{"formula": "free-standing (101) slab of polar orthorhombic (Pca21) HfO2 with 4 cation layers", "case": "c as the polar axis, 1×2 slab, 1 O²⁻ removed from the negative side and placed on the positive side in each 73 Å² cell", "xc": "r2SCAN+rVV10", "remark": "not checked against measurements; it may have no barrier to the lower form; only metastable", "Δd_1,2/d_bulk (cation layers counted from the positive-polarization face) [%]": -10.1, "Δd_2,3/d_bulk (cation layers counted from the positive-polarization face) [%]": 3.9, "Δd_3,4/d_bulk (cation layers counted from the positive-polarization face) [%]": -7.6}
{"formula": "a free-standing (111) film of 5 cation layers cut from non-polar orthorhombic (Pbcn) Hf0.5Zr0.5O2", "case": "indexed on a 4.9 × 5.7 × 5.2 Å cell, Hf and Zr in alternate planes, at +1.5% biaxial strain, bare", "xc": "r2SCAN+rVV10", "remark": "this method missed its lab check", "relative change in interlayer spacing from the bulk value for cation layers 1 and 2 (layer 1 at the face with the higher vacuum level) [%]": 0.1, "relative change in interlayer spacing from the bulk value for cation layers 2 and 3 (layer 1 at the face with the higher vacuum level) [%]": 0.4, "relative change in interlayer spacing from the bulk value for cation layers 3 and 4 (layer 1 at the face with the higher vacuum level) [%]": 0.2, "relative change in interlayer spacing from the bulk value for cation layers 4 and 5 (layer 1 at the face with the higher vacuum level) [%]": 0.1}
{"formula": "freestanding ZrO2 membrane with (-111) faces and 2 cation layers, derived from the monoclinic P21/c polymorph", "case": "bare surfaces", "xc": "r2SCAN+rVV10", "remark": "this method missed its lab check", "deviation of the cation interplanar spacing d_1,2 from its bulk value (planes indexed from the surface, averaged over the two film surfaces) [%]": 0.8}